Within HSE06 on r2SCAN geometries, a Zn atom (neighbours O at 1.92, 1.97 and 1.98 Å; nearest metal Zn at 2.82 Å; 2.09 Å from the defect) at an O vacancy (charge +1; the missing O was bonded to 1 In, 1 Ga and 2 Zn; nearest metals Ga at 1.6 Å, Zn at 2.1 Å, In at 2.3 Å, Zn at 2.7 Å and Ga at 3.4 Å) in amorphous phase of InGaZnO4 (270 K/ps quench) (remark: a learned potential made the glass; the structure isn't a minimum in HSE06; this form is never the stable one in HSE06) is found to have a l = 0 component of the spin population in the atom's PAW augmentation sphere of 0.025 electrons, a p-orbital spin population in the atom's PAW sphere of 0.036 electrons and an atomic d spin population ρ_d within the PAW radius of 0.008 electrons.